{"formula": "AlHf", "sg": "Cmcm, #63", "case": "N at a vacancy of Al near Al on Hf's site", "xc": "r²SCAN", "remark": "another form has nearly the same energy", "distance from the N defect atom to the nearest Al site of the perfect lattice [Å]": 2.05}
{"formula": "AlMo3", "sg": "Pm-3n, #223", "case": "vacancy-mediated migration of Pt, substituting for Mo, as a complex with a vacant Mo site", "xc": "r²SCAN", "remark": "this method missed its lab check; an upper bound", "activation energy of diffusion at a fixed vacancy concentration [eV]": 2.48}
{"formula": "amorphous Ga-Zn oxide (Ga:Zn = 2:1)", "case": "O atom (neighbours Ga at 1.84 Å (which has 3 O), Ga at 1.88 Å (4 O), Ga at 1.93 Å (5 O); 2.86 Å from the defect) at an O vacancy holding one H (charge 0; as H on metal; the missing O was bonded to 2 Ga and 1 Zn; nearest metals Ga at 1.8 Å, Zn at 2.0 Å, Ga at 2.4 Å, Ga at 2.6 Å and Zn at 3.2 Å)", "xc": "HSE06 on r2SCAN geometries", "remark": "not checked against measurements; a learned potential made the glass; it may ionize in a larger cell; this form is never the stable one in HSE06", "isotropic ¹⁷O hyperfine coupling [MHz]": -43.0, "principal ¹⁷O hyperfine value (smallest in size) [MHz]": -33.6, "principal ¹⁷O hyperfine value (middle in size) [MHz]": -33.9, "principal ¹⁷O hyperfine value (largest in size) [MHz]": -61.4}
{"formula": "corundum (aluminium oxide)", "case": "Al-site Li, charge -1, spin 1/2, about C1 symmetry, nucleus: O with 3 Al at 1.79 to 1.90 Å and 1 Li at 1.90 Å, 2.95 Å from the atom with the most spin", "xc": "r2SCAN on HSE06 geometries", "remark": "in a test radical the isotropic part was over 25% off the all-electron value", "isotropic ¹⁷O hyperfine coupling a [MHz]": -4.15, "axial ¹⁷O hyperfine coupling b (A∥ = a + 2b) [MHz]": -5.34}
{"formula": "wurtzite GaN with Be on 12.5% of the cation sites and Sn on 12.5% of the cation sites", "case": "stress-free, one quasi-random Ga36Be6Sn6N48 cell, uniform polarization reversal through the layered hexagonal structure", "xc": "r2SCAN+rVV10", "volume per cation site (at the transition state) [Å³]": 22.53, "c/a ratio (at the transition state)": 1.475, "theoretical band gap (at the transition state) [eV]": 0.89}
{"formula": "gas-phase adduct of AlH(CH3)(OH) with H2O preceding protonolysis to AlH(OH)2 and CH4", "case": "multiplicity = 1", "xc": "ωB97X-D3(BJ)", "H-C distance (bond that the reaction forms) [Å]": 3.68, "H-C Mayer bond order (bond that the reaction forms)": 0.00}
{"formula": "breakup of surface-bound CCHC into adsorbed CHC and a C adatom on the (211) face of iridium already carrying 5.5 oxygen atoms per square nanometer", "case": "surface cell area 1.09 nm²", "xc": "harmonic transition-state theory on r2SCAN+rVV10//rev-vdW-DF2", "remark": "the same calculation in rev-vdW-DF2 missed its lab check on clean surfaces' barriers", "log10 of the forward rate constant in s⁻¹ (200 °C)": -1.9, "log10 of the forward rate constant in s⁻¹ (300 °C)": 0.7, "log10 of the forward rate constant in s⁻¹ (400 °C)": 2.5, "log10 of the backward rate constant in s⁻¹ (300 °C, per site at unit coverages)": -5.7}
{"formula": "wurtzite aluminum nitride", "sg": "P6_3mc, #186", "case": "Mg-Mg pair (Mg_Al–Mg_Al), most stable geometry for each charge state", "xc": "DD-r2SCAN", "remark": "not checked against measurements", "relaxation volume (charge -1, Fermi level at the valence band top) [Å³]": 9.9, "relaxation volume (charge -1, Fermi level at the conduction band bottom) [Å³]": 2.9, "slope of the formation energy with tensile biaxial strain in the (001) plane (charge -1, Fermi level at the valence band top) [meV/%]": -390, "slope of the formation energy with tensile strain under uniaxial stress along [100] (charge -1, Fermi level at the valence band top, minimum over orientations) [meV/%]": -143, "slope of the formation energy with tensile strain under uniaxial stress along [100] (charge -1, Fermi level at the valence band top, maximum over orientations) [meV/%]": -137}
{"formula": "ordered Hf0.5Zr0.5O2", "sg": "Pc, #7", "case": "N-Ga pair (N_O–Ga_Hf), polar orthorhombic phase, Hf and Zr in alternate (001) planes, charge +2, on the O site with 2 Hf at 2.12 to 2.24 Å and 2 Zr at 2.15 to 2.26 Å, atom: Ga with 4 O at 1.85 to 2.02 Å and 1 N at 1.96 Å, part of the defect", "xc": "r²SCAN", "Bader charge of Ga (ground state) [e]": 1.91}
{"formula": "GaAs(110) (clean surface)", "case": "surface Ga atom (bonded to 3 As, and to O of the adsorbate; 0.5 Å below the adsorbate-free surface's top heavy atom) beside intact adsorbed iPrOH, areal coverage of 0.74 per square nanometer", "xc": "r2SCAN ΔSCF on r2SCAN+rVV10 geometries", "remark": "its lab check passed, but had no case like this; its calibration, in a metal, may not carry over", "core-level Ga 2p3/2 binding energy (from the vacuum level of the adsorbate-free surface, calibrated to one measured line) [eV]": 1121.99}
{"formula": "*H2O + *I → *HI + *OH on Pt(111)", "xc": "rev-vdW-DF2", "remark": "this method missed its lab check; probably too high; no saddle, and the path may rise further; the top lies below the separated reactants or products", "energy of the proposed path's top above the separately adsorbed reactants [eV]": 2.17}
{"formula": "amorphous La2Hf2O7 with one added Ru atom", "case": "q = +2, E_F = E_g/2 above the VBM, average of the lowest-energy sites of all cells", "xc": "PBEsol on r2SCAN geometries", "remark": "not checked against measurements; a learned potential made the glass; the glass settled further in some cells", "solution energy (against bulk Ru) [eV]": 3.06, "solution energy (against a free Ru atom) [eV]": -4.71}
{"formula": "out-diffusion of F at the tetragonal WSi2(112) surface with Si termination", "case": "least tightly bound of 4 adsorbed F per cell (4.8 per nm²), returning to its most stable surface site from its most stable site up to 2.15 Å below, with the others kept on the surface", "xc": "r2SCAN+rVV10 on rescaled rev-vdW-DF2 geometries", "remark": "not checked against measurements; a host atom moved far off its site; the saddle leads to a state with another adatom moved", "overall barrier (without zero-point energy) [eV]": 1.16}
{"formula": "cubic yttrium(III) oxide", "case": "vacancy-F pair (V_Y–F_O), charge -1, spin 1/2, on the Y site with 6 O at a mean 2.28 Å, about C1 symmetry, nucleus: Y with 6 O at 2.11 to 2.40 Å, 2.4 Å from the atom with the most spin", "xc": "HSE", "remark": "this charge is never the stable one", "net spin on the atom (in its Voronoi cell) [electrons]": -0.005, "net s spin on the atom (in its PAW sphere) [electrons]": -0.001, "net p spin on the atom (in its PAW sphere) [electrons]": -0.002, "net d spin on the atom (in its PAW sphere) [electrons]": -0.006, "net f spin on the atom (in its PAW sphere) [electrons]": 0.001}
{"formula": "SiH3* on Si-terminated Mo3Si(110) precovered by N(CH3)2* at 3.7 nm⁻²", "case": "surface cell area 1.35 nm²", "xc": "r2SCAN+rVV10//rev-vdW-DF2", "remark": "the same calculation in rev-vdW-DF2 missed its lab check on clean surfaces; the layer rearranges into a higher form than its reference, and a lower one may exist; the search may have missed a lower arrangement of the layer", "formation energy (against SiH4(g) and H2(g)) [eV]": -0.72, "change in adsorption energy from the clean surface (positive if weaker) [eV]": 0.59}
{"formula": "N replacing O near the interface of an amorphous HfO2 layer on amorphous InGaZn4O7", "case": "mixed Hf/Zn coordination (2 Hf, 1 Zn), 0.2 Å inside a-InGaZn4O7 from interface 2", "xc": "r²SCAN", "remark": "one site in one model; includes a wider rearrangement of the stack; not converged with the cell's size; the same calculation in HSE06 missed its lab check", "effective correlation energy U (charge +4) [eV]": 0.63, "effective correlation energy U (charge +3) [eV]": 0.65, "effective correlation energy U (charge +2) [eV]": -0.43}